Q: What does HISS give for the (1 0 0) surface plane of CdHg2Se2Te in Cmc2_1 (6.6 Å thick film) (remark: doubtful: it includes the strain energy of another functional's geometry)?
A: The E_surf is 0.16 J m-2.

Q: What does r²SCAN give for the (11-20) surface plane of CuZnAs in P6_3mc (6.2 Å thick film)?
A: The E_surf is 0.68 J m-2.

Task: estimate the r²SCAN result for the (11-20) surface plane of Ga3AlAs4 in P3m1 (6.0 Å thick film).
Answer: E_surf 0.71 J m-2

Q: What does HSE give for the (110) surface of AuAgIn in I4mm (9.0 Å film) (remark: doubtful: it includes the strain energy of another functional's geometry)?
A: The E_surf is 0.53 J m-2.

Q: What does r²SCAN give for the (100) surface of Sc4SiSe3 in I4/mmm (13.5 Å film)?
A: The E_surf is 0.64 J m-2.

Q: What does HISS give for the (11-20) surface of Ga3Al2P4Sb in R3m (5.9 Å film) (remark: doubtful: it includes the strain energy of another functional's geometry)?
A: The E_surf is 0.89 J m-2.

Task: estimate the GGA-PBEsol result for the (0 1 0) surface plane of La6NO5 in C2/m (5.4 Å thick film).
Answer: E_surf 1.38 J m-2

Q: What does r²SCAN+SOC give for the (1 0 0) surface plane of V7W2Mo2 in C2/m (5.4 Å thick film) (remark: doubtful: it includes the strain energy of another functional's geometry)?
A: The E_surf is 3.32 J m-2.

Q: What does r²SCAN give for the (110) surface of MnCo5Ga4 in P4/mmm (6.0 Å film) (remark: doubtful: the cell isn't fully relaxed)?
A: The E_surf is 1.82 J m-2.

Q: What does PET-OMat-S (machine-learned potential) give for the (1 1 0) surface plane of MgLa2N2 in I4/mmm (10.6 Å thick film)?
A: The E_surf is 0.59 J m-2.

Task: estimate the HSE result for the (1 0 1) surface plane of CaRuP in P4/nmm (10.4 Å thick film) (remark: doubtful: it includes the strain energy of another functional's geometry).
Answer: E_surf 1.08 J m-2

Task: estimate the TM result for the (100) surface of Pd3Se in Cmcm (3.8 Å film) (remark: doubtful: it includes the strain energy of another functional's geometry).
Answer: E_surf 1.74 J m-2

Q: What does r²SCAN+rVV10 give for the (11-20) surface plane of HfCu2 in P6/mmm (6.3 Å thick film)?
A: The E_surf is 2.43 J m-2.

Q: What does rev-vdW-DF2 give for the (1 1 0) surface plane of Pt3Cu2 in P4/m (4.3 Å thick film) (remark: doubtful: it includes the strain energy of another functional's geometry)?
A: The E_surf is 2.25 J m-2.

Task: estimate the r²SCAN result for the (11-20) surface plane of B2NP in R3m (7.3 Å thick film).
Answer: E_surf 0.38 J m-2

Q: What does EAM (force field) give for the (11-20) surface of CoPd3Ni3 in R3m (5.2 Å film)?
A: The E_surf is 1.80 J m-2.

Task: estimate the r²SCAN result for the (11-20) surface plane of La2Ni3Ge in P-6m2 (6.1 Å thick film).
Answer: E_surf 1.40 J m-2

Task: estimate the SevenNet-l3i5 (machine-learned potential) result for the (0 0 1) surface plane of YGaF6 in Fm-3m (4.1 Å thick film).
Answer: E_surf 0.75 J m-2

Q: What does r²SCAN give for the (010) surface of FeCo5 in Cmmm (10.5 Å film)?
A: The E_surf is 2.53 J m-2.

Q: What does GGA-PBEsol give for the (10-10) surface of CaCu2Al in P63/mmc (7.3 Å film)?
A: The E_surf is 1.44 J m-2.

Task: estimate the r²SCAN result for the (110) surface of RuPdAs in F-43m (10.1 Å film).
Answer: E_surf 1.48 J m-2

Q: What does r²SCAN+rVV10 give for the (010) surface of NbFeGe in Pnma (3.8 Å film) (remark: doubtful: it includes the strain energy of another functional's geometry)?
A: The E_surf is 2.41 J m-2.

Task: estimate the GGA-PBEsol result for the (3 1 1) surface plane of Ir2Si in Fm-3m (11.8 Å thick film).
Answer: E_surf 2.62 J m-2

Q: What does HSE give for the (0 1 0) surface plane of Pb4Cd2S3Se3 in C2/m (6.2 Å thick film) (remark: doubtful: it includes the strain energy of another functional's geometry)?
A: The E_surf is 0.51 J m-2.